First-principles data

According to PBEsol, cubic BaPbZrNbO6 (F-43m) has an E_f of -2.71 eV/atom.